## Mg1 O2 Zn1(100) surface in Pmma, 19.1 Å film
GGA-PBEsol results
ionization potential: 5.18 eV

## tin ditelluride (SnTe₂) in P3̄m1, neutral tellurium self-interstitial (Teᵢ), 27-atom cell
rVV10 results
remark: doubtful: the cell, or its vacuum, may be too small for this result
density of states within about 0.4 eV of the Fermi level: 0.545 states/eV per atom

## B2 Pd13 in P1̄, cadmium dopant on a palladium site (Cd_Pd) (site 6 of 7), 1 in 26
GGA-PBEsol results
substitution energy: -0.47 eV

## Nb5Te4 in I4/m, Re substituting for Nb (12-fold site), 1 in 25
GGA-PBEsol results
density of states within about 0.4 eV of the Fermi level: 0.583 states/eV per atom

## Si1 Sn3 Sr4 in Pmm2
BEEF-vdW results
density of states within about 0.4 eV of the Fermi level: 0.446 states/eV per atom

## LiNbO3-type TiNiO₃
MGGAC results
remark: not the ground state
calculated band gap: 2.26 eV

## Ba2 Br2 C1 N2(010) surface in C2/m, 6.9 Å film
r2SCAN+SOC results
ionization potential: 4.59 eV

## NaPt3O4 in Pm-3n, Sn substituting for Pt, 1 in 12
LDA results
remark: doubtful: it includes the strain energy of another functional's geometry
substitution energy: -1.97 eV

## Hf5Te4 in I4/m, In substituting for Hf (13-fold site), 1 in 15
r2SCAN+SOC results
remark: doubtful: it includes the strain energy of another functional's geometry
substitution energy: 1.75 eV

## Cd1 Cl6 Cr1 Tl1 in P312, neutral chlorine self-interstitial (Clᵢ), 27-atom cell
r2SCAN+rVV10 results
net spin moment of the cell: 8 μB
largest spin moment on one atom: 2.768 μB

## Ir1 Mo3 in Pm3̄n
rMS-RPBEl results
density of states within about 0.4 eV of the Fermi level: 1.080 states/eV per atom

## As1 In2 P1 in Cc
optB86b-vdW results
calculated gap between filled and empty levels: 0.000 eV

## germanium monoxide (GeO) in Pmn2₁, two-dimensional (2D) nanosheet, 2 layers
rVV10 results
calculated band gap: 2.15 eV

## Au2In3Sb in P-4m2, Zn substituting for Au, 1 in 8
HSE06 results
substitution energy: 0.75 eV

## Ir1 N1 Zr3 in Cmcm, neutral zirconium vacancy defect (v_Zr) (14-fold site), 30-atom cell, from the pure elements
r²SCAN results
defect formation energy: 4.20 eV

## Ag2 O4 P1 in Fddd, arsenic dopant on a phosphorus site (As_P), 1 in 6
GGA-PBEsol results
lattice constant a: 5.459 Å
lattice constant b: 11.26 Å
lattice constant c: 11.89 Å
mean distance from the doped site to its 4 nearest neighbours: 1.707 Å
change in volume per atom: -0.407 %